crystal, symmetry, method, remark, energy of mixing from HfTiO4 and ZrTiO4 in the Pmmm structure [meV/atom]
HfZrTi2O8, Pmmm, SCAN, doubtful: it includes the strain energy of another functional's geometry, 0.715